Formula & Symmetry & System & Method & Hole effective mass mh* harmonically averaged over directions [m₀] \\
\hline
rhombohedral Ge2BiNbO6 & No. 146 & on the lattice of Sn2BiNbO6 & r2SCAN+rVV10 & 0.781 \\